Calculated properties

Task: estimate the rev-vdW-DF2 result for CCCHCC(ads) on NiAl(110) with Al/Ni termination (remark: this method missed its lab check).
Answer: formation energy ΔE_f with respect to gaseous CH4 and H2 8.42 eV